Simulation summary

DFT-PBEsol run on Ba₂InGa₇ in P4̄m2, neutral Ba vacancy defect, 30 atoms per supercell finished: density of states within about 0.4 eV of the Fermi energy = 0.308 states/eV per atom
rMS-RPBEl run on ZrSi2 in Cmcm, Fe substituting for Si (next to 2 Si and 6 Zr), 1 in 36 finished: density of states within about 0.4 eV of the Fermi energy = 0.235 states/eV per atom, spin polarisation of the electronic states near the Fermi level = -1.49 %, total spin moment per cell = 3.283 μB, maximum spin magnetic moment on a single atom = 2.657 μB
hybrid DFT (HSE06) run on TiMo₃Te₈ in Pmm2 finished: density of states within about 0.4 eV of the Fermi energy = 0.313 states/eV per atom
DFT (r2SCAN) run on Sc₄IrBi₂ in C2/c finished: density of states within about 0.4 eV of the Fermi energy = 0.646 states/eV per atom
GFN1-xTB (tight binding) run on ZrMo₃S₇Cl in P1, two solute atoms near each other (remark: doubtful: it relaxed to a cell whose proportions differ from the given one's by over 8%) finished: density of states within about 0.4 eV of the Fermi energy = 0.275 states/eV per atom, E_int of the pair (< 0 for attraction) = 0.536 eV
SOGGA run on Cr₂CoGe in F4̄3m, substitutional Al on the Ge site, substituted fraction x = 1/8 (remark: doubtful) finished: density of states within about 0.4 eV of the Fermi energy = 0.965 states/eV per atom, spin polarisation of the electronic states near the Fermi level = 67.50 %, total spin moment per cell = 7.319 μB, maximum spin magnetic moment on a single atom = 1.692 μB
DFT-PBEsol run on CaLa2In in P4/mmm finished: density of states within about 0.4 eV of the Fermi energy = 1.147 states/eV per atom
v2-sregTM run on ScGeSe in P4/nmm, substitutional Y on the Sc site, doped with 25% yttrium finished: density of states within about 0.4 eV of the Fermi energy = 0.393 states/eV per atom
r2SCAN+rVV10 run on CrFe₃Sb₄ in P3̄m1 (remark: doubtful: the run may have ended in a false, metastable or unconverged electronic or spin state) finished: density of states within about 0.4 eV of the Fermi energy = 0.768 states/eV per atom, spin polarisation of the electronic states near the Fermi level = -37.20 %, maximum spin magnetic moment on a single atom = 3.483 μB
WC run on YScPd in Pnma, substitutional Co on the Pd site, substituted fraction x = 1/8 finished: density of states within about 0.4 eV of the Fermi energy = 1.092 states/eV per atom
hybrid DFT (HSE06) run on Co₃Si₂ in P3̄m1 finished: density of states within about 0.4 eV of the Fermi energy = 0.230 states/eV per atom
r2SCAN+D3(BJ)-ATM run on ZrV7C4S4 in C2/m, close pair finished: density of states within about 0.4 eV of the Fermi energy = 0.640 states/eV per atom, E_int of the pair (< 0 for attraction) = -0.177 eV
DFT-PBEsol run on Ti₇WSn₂C₄P₂ in Cm, two solute atoms near each other finished: density of states within about 0.4 eV of the Fermi energy = 0.381 states/eV per atom, E_int of the pair (< 0 for attraction) = -0.135 eV
optB88-vdW run on Ru₉Zn₇Sb₈ in Fm3̄m, substitutional Mg on the Zn site (8-fold site), substituted fraction x = 1/7 finished: density of states within about 0.4 eV of the Fermi energy = 0.735 states/eV per atom
SOGGA11 run on Nb5Si2P in Fmmm, Zn substituting for Si, 1 in 8 finished: density of states within about 0.4 eV of the Fermi energy = 0.481 states/eV per atom
DFT-PBEsol run on Ni9InSb2 in P4/mmm finished: density of states within about 0.4 eV of the Fermi energy = 0.659 states/eV per atom
r2SCAN+SOC run on MgZr2N3 in Pnma, Cd substituting for Mg, 1 in 8 finished: density of states within about 0.4 eV of the Fermi energy = 0.164 states/eV per atom
TM run on Nb₄MoCN₄ in P3m1, substitutional Hf on the Nb site (site 2 of 4), substituted fraction x = 1/16 finished: density of states within about 0.4 eV of the Fermi energy = 0.227 states/eV per atom
OFR2 run on CaPd₃Bi in Imma, neutral Pd on the Bi site, 30 atoms per supercell finished: density of states within about 0.4 eV of the Fermi energy = 0.524 states/eV per atom
rev-vdW-DF2 run on ScHf3N4 in Pm-3m finished: density of states within about 0.4 eV of the Fermi energy = 0.286 states/eV per atom
mBEEF run on Sc₃Cu₃SiGe₂ in P31m, substitutional Zn on the Cu site, substituted fraction x = 1/9 finished: density of states within about 0.4 eV of the Fermi energy = 0.247 states/eV per atom
r2SCAN+D3(BJ) run on Ta4BiS7 in Cm, middle pair finished: density of states within about 0.4 eV of the Fermi energy = 0.473 states/eV per atom
r2SCAN+SOC run on HfCoSi in Pnma, substitutional Sc on the Hf site, substituted fraction x = 1/8 finished: density of states within about 0.4 eV of the Fermi energy = 0.635 states/eV per atom
r2SCAN-L run on Heusler LiNi₂Ge in Fm3̄m, substitutional Zn on the Ni site, substituted fraction x = 1/16 finished: density of states within about 0.4 eV of the Fermi energy = 0.560 states/eV per atom